Calculated properties

r2SCAN, from the optical spectrum predicts that PtSbS (P2₁3) has a free-carrier plasma energy of 2.64 eV.
r2SCAN, from the optical spectrum gives K₅Li₄Au (P3̄m1) a free-carrier plasma energy of 3.77 eV.
r2SCAN, from the optical spectrum gives Tl₅O₂ (P3̄m1) a free-carrier plasma energy of 3.67 eV.
r2SCAN+rVV10, from the optical spectrum predicts that NaBe₂As₂ (Pnma) has a free-carrier plasma energy of 3.50 eV.